(100) orthorhombic Ag3 P1 S4 surface [Pmn21, orthorhombic], 7.5 Å thin film; PET-OMAD-S+D3(BJ) (machine-learned potential); surface energy 0.6 J/m2
In5GaSbAs5 [Cm]; SevenNet-l3i5+D3(BJ) (machine-learned potential); bulk modulus 52 GPa
trigonal Hf1 S2 Se2 Sn1 [P3m1, trigonal], As substituting for Se (AsSe) (next to 3 Sn), 1-in-8 replacement; LDA; calculated widest gap near the Fermi level 0.410 eV; calculated gap between filled and empty levels 0.000 eV
rock-salt LaS [Fm-3m], (001) surface, 5.8 Å film; PBEsol+D3(BJ); work function 2.4 eV; vs observed: LaS (phase not stated): work function = 4.15 eV (1700 K, thermionic emission)
(010) monoclinic C1 Ge1 Si4 surface [Cm, monoclinic], 5.4 Å thin film; LDA (remark: doubtful: it includes the strain energy of another functional's geometry); surface energy 1.4 J/m2
TiTa [Cmmm], (010) surface, 18.6 Å film; PBEsol; density of states within about 0.2 eV of the Fermi level 1.788 states/eV per atom
orthorhombic K1 Li1 O6 Ta2 [Pmm2, orthorhombic], neutral interstitial H (H(i)), calculated in a cell of 30 atoms; PBE; calculated widest gap near the Fermi level 2.194 eV; calculated gap between filled and empty levels 0.000 eV
(11-20) rhombohedral C1 In2 S1 surface [R3m, rhombohedral], 7.6 Å thin film; PBEsol; electron affinity 4.4 eV
cubic S2 Sn1 [Fd-3m, cubic]; PBE; volume 24 Å³/atom
(110) CsCl-type KCl surface, 13.6 Å thin film; HSE06@PBE; calculated band gap 5.5 eV; vs observed: bulk KCl (Fm-3m): band gap = 8.2 eV
(100) orthorhombic Cu1 S1 Se1 surface [Pca21, orthorhombic], 6.0 Å thin film; PBE; work function 5.3 eV
tetragonal La1 Ru2 Si2 [I4/mmm, tetragonal], Sb substituting for Si (SbSi), dopant: Sb, 25%; LAK; density of states within about 0.4 eV of the Fermi level 0.445 states/eV per atom
(100) cubic Ag1 Cd1 Li2 surface [F-43m, cubic], 4.6 Å thin film; PBE+D3; work function 3.5 eV
(101) tetragonal Ca4 Ge1 Si1 surface [P4/mmm, tetragonal], 4.1 Å thin film; PBE0@PBE; calculated band gap 1.5 eV
stishovite (SiO2) [P42/mnm], (001) surface, 6.7 Å film; PBEsol; ionization energy 6.8 eV; vs observed: SiO2 (amorphous): ionisation energy = 9.4 eV
monoclinic Se2 Sn1 Te2 Ti1 [Pm, monoclinic], two-dimensional crystal, 2-layer; LDA; calculated band gap 0.0 eV
(001) Ge-I surface, slab thickness 8.5 Å, H-passivated; r2SCAN+rVV10; ionization energy 5.0 eV
Zr3Ga2 [P4/mbm]; r2SCAN; density of states within about 0.2 eV of the Fermi level 1.014 states/eV per atom
zinc-blende CdO, In substituting for Cd (InCd), 1-in-16 replacement; LDA; calculated gap between filled and empty levels 0.000 eV
hexagonal Mo1 N1 [P63/mmc, hexagonal], W substituting for Mo (WMo) (site 1 of 2), (0001)-oriented, in-plane biaxial strain of -0.8%, 1 of 16 sites doped; LDA (remark: doubtful: it includes the strain energy of another functional's geometry); substitution energy 0.2 eV
AlInN2 [P-4m2]; PBE; volume 13 Å³/atom
HfSn2SSe5 [Cm], sheet, 1 layer; PBE+D3(BJ) (remark: doubtful); ionization energy 5.9 eV
Al2GaAs3 [Imm2], (010) surface, 18.3 Å film; SCAN; ionization energy 5.4 eV
(110) monoclinic Hf5 Sr1 surface [P2/m, monoclinic], 11.1 Å thin film; PBEsol; work function 2.9 eV
(11-20) rhombohedral Co1 Pt1 surface [R-3m, rhombohedral], 5.3 Å thin film; LDA; work function 5.3 eV
monoclinic Al3 Ga1 [C2/m, monoclinic], Zn substituting for Ga (ZnGa), 1-in-9 replacement; PBE; substitution energy 0.0 eV
(100) tetragonal As1 Cu1 Si1 Zr1 surface [P4/nmm, tetragonal], 3.6 Å thin film; PBEsol; mean distance to the nearest neighbour 2.454 Å; distance between the film's outermost nuclei 2.924 Å; shortest distance between two atoms 2.348 Å
Bi2Sb2SeTe5 [P-1], Pb substituting for Bi, 1 in 6; TPSS; calculated gap between filled and empty levels 0.000 eV
monoclinic As2 Ga4 In1 P3 [Cm, monoclinic]; LDA; mean electron mass 0.05 m_e
monoclinic C7 Ge2 Si3 [Cm, monoclinic]; PBEsol; volume 11 Å³/atom
orthorhombic Al1 In1 N6 Sc4 [Cmmm, orthorhombic], neutral N vacancy defect (VN) (site 1 of 4), 24-site supercell, all Δμ = 0 relative to the elemental phases; AM05 (remark: doubtful: it includes the strain energy of another functional's geometry); defect formation energy 2.2 eV
(110) rock-salt CsF surface [Fm-3m, cubic], 8.5 Å thin film; PBEsol; mean distance to the nearest neighbour 2.804 Å; distance between the film's outermost nuclei 6.324 Å; shortest distance between two atoms 2.803 Å